Calculated properties

Q: What does PET-OMat-S (machine-learned potential) give for Co3Hf3Ge2Si in P-62m?
A: The elastic stiffness c44 is 113.2 GPa.

Q: What does SevenNet-l3i5 (machine-learned potential) give for Co2Ag2AlSb in P3m1?
A: The elastic stiffness c44 is 17.47 GPa.

Q: What does PET-MAD-S 1.6+D3(BJ) (machine-learned potential) give for Cd2SeS in P-4m2?
A: The elastic stiffness c44 is 21.11 GPa, the ν (Hill average) is 0.384, the polycrystalline longitudinal sound velocity is 3.801 km/s, the polycrystalline transverse sound velocity is 1.652 km/s and the θ_D from elastic constants is 186.1 K.

Q: What does GGA-PBE give for CsCl-type AuY?
A: The elastic stiffness c44 is 33.63 GPa, the ν (Hill average) is 0.331, the polycrystalline longitudinal sound velocity is 3.567 km/s, the polycrystalline transverse sound velocity is 1.795 km/s and the θ_D from elastic constants is 209.5 K.

Task: estimate the PET-OMat-S (machine-learned potential) result for AlPtW6 in P-4m2.
Answer: elastic stiffness c44 72.85 GPa

Task: estimate the PBE+D3(BJ) result for ZrTiS2Se2 in P3m1 (remark: doubtful).
Answer: elastic stiffness c44 16.39 GPa and ν (Hill average) 0.217

Q: What does MACE-MPA-0+D3(BJ) (machine-learned potential) give for HgZnS2 in P63mc?
A: The elastic stiffness c44 is 16.68 GPa, the ν (Hill average) is 0.361, the polycrystalline longitudinal sound velocity is 3.910 km/s, the polycrystalline transverse sound velocity is 1.826 km/s and the θ_D from elastic constants is 216.6 K.

Task: estimate the GGA-PBEsol result for TiP in Fm-3m.
Answer: elastic stiffness c44 58.58 GPa, ν (Hill average) 0.251, polycrystalline longitudinal sound velocity 7.817 km/s, polycrystalline transverse sound velocity 4.510 km/s and θ_D from elastic constants 604.9 K